{"compound": "LiGeN", "space_group": "P6₃mc", "method": "r2SCAN+rVV10 shifted to the HSE06 gap", "refractive index at long wavelengths": 2.64, "electronic permittivity": 6.98, "refractive index at 589 nm": 2.88, "birefringence at long wavelengths": 0.337, "birefringence at 589 nm": 0.454, "onset of direct absorption at 1 per μm [eV]": 3.15}